We ran HSE06 on a Zn atom (bonded to 3 O at 1.87 to 2.06 Å and 1 N at 1.94 Å; bonded to the added N; 1.3 Å into the amorphous In3GaZn2O8 from the interface) at N on O's site with added H (charge +2; 1.6 Å into the amorphous In3GaZn2O8 from the interface) in a stack of all-amorphous HfO2-on-In3GaZn2O8 stack (remark: one small model of the interface; includes a wider rearrangement of the stack; a lower structure may be missing) and found that its zinc partial atomic charge (IAO scheme, ground state) is 1.53 e.

We ran HSE06 on a Zn atom (bonded to 1 N at 1.93 Å and 3 O at 1.99 to 2.18 Å; bonded to the added N; 2.1 Å into the amorphous InGaZnO4 from the interface) at N on O's site with added H (charge 0; 0.6 Å into the amorphous InGaZnO4 from the interface) in a stack of amorphous InGaZnO4 capped with amorphous SiO2 (model no. 2) (remark: one small model of the interface) and found that its zinc partial atomic charge (IAO scheme, ground state) is 1.48 e.